| Crystal | Space group | Functional | Remark | Heat of formation [eV atom⁻¹] |
|---|---|---|---|---|
| ordered WGe0.2Si0.8 | P4/mmm, No. 123 | r²SCAN+rVV10+SOC | doubtful: it includes the strain energy of another functional's geometry | 0.3 |
| SrZnGa2Sn | Imm2 | r²SCAN | - | -0.4 |